MACE-MPA-0+D3(BJ) (machine-learned potential) predicts that trigonal K₂Sn₂AsSb (P3m1, no. 156) has a lowest zone-center optical phonon frequency (negative if imaginary) of 37.77 1/cm.
PET-OMat-S (machine-learned potential) gives the half-Heusler TiCoSb (110) surface (F4̄3m, no. 216) (t_film = 8.3 Å) a surface energy γ of 1.7 J m⁻².
DFT (PBEsol) predicts that epsilon-ZrH₂ (I4/mmm, no. 139) has a mean density of states in a window of roughly ±0.4 eV centred on EF of 0.219 states/eV per atom.
WC gives tetragonal In₂SbP (P4̄m2, no. 115) (remark: doubtful: it includes the strain energy of another functional's geometry) an enthalpy of mixing ΔH_mix from the F4̄3m end members InSb and InP of 49.03 meV/atom.
DFT (PBEsol) predicts that In3SbAs2 (Cmc21) has an average distance from As to its 4 nearest neighbors of 2.644 Å.
PBE+D3 gives the trigonal Cu₂InAlO₄ (112̄0) surface (P3̄m1, no. 164) (t_film = 7.7 Å) a CBM depth below vacuum of 4.2 eV.
DFT (r2SCAN) gives diamond-cubic Ge (Fd-3m) a speed of sound (longitudinal, polycrystalline) of 5.230 km s⁻¹, a transverse wave speed cT in a polycrystalline solid of 3.231 km s⁻¹ and a Debye temperature from elastic constants of 373.9 K. Experiment gives Ge (Fd-3m) a longitudinal speed of sound of 5400 m/s, or 5.4 km/s (low frequency), a transverse speed of sound of 3.26 km/s and a Debye temperature of 375 K (0 K, from elastic constants).
RPBE gives LaO (Fm-3m) a calculated electronic band gap of 0.0 eV. In experiments on it, the band gap is 0 eV (NaCl type, metallic, no gap).
DFT (PBEsol) gives the monoclinic Sn₂GeSi (010) surface (Cm, no. 8) (t_film = 11.0 Å) a work function of 4.1 eV.
PW91 gives the trigonal TiSiC₂ (112̄0) surface (P3m1, no. 156) (t_film = 4.9 Å) (remark: doubtful: it includes the strain energy of another functional's geometry) a surface energy γ of 2.0 J m⁻².
GLLB-SC gives a two-dimensional structure of hexagonal Ga₂TeSe (P6₃mc, no. 186) (thickness 1 layer) a harmonic mean of the directional hole effective masses of 0.206 m_0.
MACE-MPA-0 (machine-learned potential) predicts that orthorhombic Zr₂TiN₃ (Immm, no. 71) has a formation energy of -1.7 eV per atom.
RPBE gives the trigonal MgCd₂O₃ (112̄0) surface (P3m1, no. 156) (t_film = 6.9 Å) a CBM depth below vacuum of 4.3 eV.
DFT (PBE) gives InAg3O2 (R-3m) an elastic stiffness c33 of 70.18 GPa and an elastic stiffness c44 of 4.25 GPa.
PBE0 gives tetragonal Ti₂Ni₂SiGe (P4̄m2, no. 115) a calculated electronic band gap of 1.6 eV.
DFT (PBE) gives the cubic MgLuLi₂ (110) surface (Fm3̄m, no. 225) (t_film = 7.5 Å) a work function of 3.3 eV.